- Ge2SSe (Cm): DFT (PBEsol) mean distance from Se to its 6 nearest neighbours 2.780 Å